Q: What does PBE0-D3(BJ) give for the gas-phase reaction AsH2Et → AsH2 + Et?
A: The interatomic distance from arsenic to the carbon atom of the leaving ligand in the reactant is 1.975 Å, the total WMBO to the leaving ligand is 0.99, the relaxed force constant of the bond that breaks is 232 N/m, the net Bader charge on the leaving group in the reactant is -0.24 e and the electronic dissociation energy to unrelaxed fragments is 297 kJ/mol.